With PET-OMAD-S (machine-learned potential), we obtain for Ca2AuAg [P4/mmm] a bulk modulus K of 48 GPa.